Calculated properties

Na<sub>5</sub>C<sub>2</sub>H<sub>3</sub>Cl<sub>5</sub> [P2/m] / DD-RSH-CAM / calculated band gap E<sub>g</sub>: 8.3 eV
Ir<sub>3</sub>Si<sub>5</sub>Tb<sub>2</sub> [Ibam] / r²SCAN (remark: 4f levels left out) / calculated band gap E<sub>g</sub>: 0.0 eV
Ag<sub>2</sub>BeCl<sub>4</sub> [Fd-3m] / PBE0 / calculated band gap E<sub>g</sub>: 4.6 eV
PbHfSi2O8 [Pmma] / HSE06 / calculated band gap E<sub>g</sub>: 3.0 eV
As<sub>2</sub>EuRh<sub>2</sub> [I4/mmm] / r²SCAN / calculated band gap E<sub>g</sub>: 0.0 eV
Ca<sub>3</sub>H<sub>2</sub>La<sub>8</sub>N<sub>9</sub> [R3m] / r2SCAN+rVV10 / calculated band gap E<sub>g</sub>: 0.0 eV
KNaS [Pnma] / HSE06 / calculated band gap E<sub>g</sub>: 3.7 eV
Si2O3S [Ima2] / r2SCAN+rVV10 / calculated band gap E<sub>g</sub>: 5.2 eV